DFT results

SnSiGe2 in R3m, neutral Sn vacancy, 28-atom cell
functional: PBE
average outward displacement of the defect's nearest neighbors: -0.476 angstrom
maximum host-atom displacement: 0.666 angstrom

MnP-type PdSi in Pnma, (010) surface, 3.5 Å film
functional: PBEsol
mean nearest-neighbor separation: 2.332 angstrom
film thickness measured between the outermost atomic centers: 1.464 angstrom
min. internuclear distance: 2.332 angstrom

LaB12 in Fm-3m, (001) surface, 11.4 Å film
functional: PBE+rVV10L
calculated band gap: 0.00 eV

GaBNSb in P3m1, (11-20) surface, 5.2 Å film
functional: PET-OMAD-S (machine-learned potential)
surface formation energy: 0.42 J/m2

Ga2LaYO6 in R32
functional: LAK
remark: doubtful: it includes the strain energy of another functional's geometry
ΔHf: -3.01 eV atom⁻¹

TaC, (110) film, about 8 Å thick
functional: r²SCAN
electronic density of states near the Fermi level (within about 0.2 eV): 0.268 states/eV per atom

SnGeH, sheet
functional: PBE+SOC
conduction band minimum below the vacuum level: 3.80 eV

La3YO6 in P3m1, neutral La vacancy (site 1 of 3), 40-site supercell
functional: r2SCAN+rVV10
total spin moment ms of the cell: 3 μ_B
largest on-site spin moment: 0.653 μ_B

NbWSe2Te2 in P-6m2
functional: r2SCAN+rVV10
compression modulus: 40 GPa

TaMoS3Se in P3m1
functional: r²SCAN
remark: doubtful
electronic density of states near the Fermi level (within about 0.4 eV): 0.334 states/eV per atom

(11-20)-oriented β-KBiS2 surface, slab thickness = 12.3 Å
functional: r2SCAN+rVV10
remark: doubtful: it includes the strain energy of another functional's geometry
surface formation energy: 0.50 J/m2

(10-10)-oriented Ga3AlIn2N6 surface in P31m, slab thickness = 14.8 Å
functional: PBEsol
surface formation energy: 1.59 J/m2

(100)-oriented SrAuSi3 surface in I4mm, slab thickness = 4.4 Å
functional: LDA
remark: doubtful
workfunction: 4.04 eV

La2BiO2 in I4/mmm, Lu-for-La substitution, 25% Lu-doped
functional: PBEsol
electronic density of states near the Fermi level (within about 0.4 eV): 0.151 states/eV per atom

C40 TaSi2 in P6_222
functional: PBEsol
electronic density of states near the Fermi level (within about 0.2 eV): 0.370 states/eV per atom

(100)-oriented CrTaO4 surface in Cmmm, slab thickness = 9.8 Å
functional: PBE
workfunction: 4.92 eV

β-Li3AsO4, N-for-O substitution (site 3 of 3), 1/16 substitution
functional: MACE-MPA-0 (machine-learned potential)
energy of substitution: 4.91 eV

Al6As4BiSb in C222
functional: PBEsol
V/N: 25.2 Å³ per atom

MnZnBr4 in P2/m
functional: rev-vdW-DF2
average spacing between adjacent layers: 6.201 angstrom

SnSiGeO6 in P1
functional: MACE-MPA-0 (machine-learned potential)
ΔHf: -2.08 eV atom⁻¹

In2GaP2Bi in P3m1, Se substituting for P (next to 1 Ga and 3 In), under -1% of biaxial strain in the (0001) plane (on the ordered crystal's own axes), 12.5% Se
functional: LDA
electronic density of states near the Fermi level (within about 0.4 eV): 0.186 states/eV per atom

Cd4SSe3 in Cm, (010) surface, 4.3 Å film
functional: PBE
ionization energy: 5.95 eV

(001)-oriented WMoC surface in P2_1/c, slab thickness = 9.1 Å
functional: PBEsol
electronic density of states near the Fermi level (within about 0.2 eV): 0.614 states/eV per atom

ferroelectric LiTaO3 in R3c, (11-20) surface, 10.3 Å film
functional: PBEsol
calculated smallest valence-to-conduction band gap at the same k-point: 3.549 eV
experiment: bulk LiTaO3 (R3c): smallest direct gap 4.9 eV (298 K)